Simulation summary

PBEsol on HSE06 geometries run on monoclinic ZrO2 (P2_1/c, #14), chlorine at the oxygen position, charge 0, spin 1/2, on the O site with 3 Zr at a mean 2.09 Å, about C1 symmetry, nucleus: Cl with 3 Zr at 2.44 to 2.60 Å and 3 O at 2.64 to 2.71 Å, part of the defect, 2.44 Å from the atom with the most spin finished: ³⁵Cl nuclear quadrupole coupling constant e²qQ/h = 10.3 MHz, spin density integrated over the atom's Voronoi cell = 0.013 electrons
PBEsol on HSE06 geometries run on 4H-SiC (P63mc), Cl on C's site next to a vacancy of Si, 4H polytype, charge +2, spin 3/2, on the hexagonal site of Si and the quasi-cubic site of C, about Cs symmetry, nucleus: Cl with 3 Si at 2.29 to 2.34 Å, part of the defect, 3.04 Å from the atom with the most spin (remark: a state with opposed spins is lower; the ground state is unsure) finished: ³⁵Cl nuclear quadrupole coupling constant e²qQ/h = 11.5 MHz, spin density integrated over the atom's Voronoi cell = 0.070 electrons
PBEsol on HSE06 geometries run on cubic diamond (C), substitutional chlorine, charge 0, spin 3/2, about C2v symmetry, nucleus: Cl with 4 C at 1.72 to 2.05 Å, part of the defect, 2.05 Å from the atom with the most spin (remark: the ground state is unsure) finished: ³⁵Cl nuclear quadrupole coupling constant e²qQ/h = -51.0 MHz, spin density integrated over the atom's Voronoi cell = 0.571 electrons
DD-PBE0 on HSE06 geometries run on AlN, chlorine at the nitrogen position, charge +1, spin 1/2, about Cs symmetry, nucleus: Cl with 4 Al at 2.28 to 2.46 Å, part of the defect, 2.46 Å from the atom with the most spin finished: ³⁵Cl nuclear quadrupole coupling constant e²qQ/h = 5.21 MHz, spin density integrated over the atom's Voronoi cell = 0.001 electrons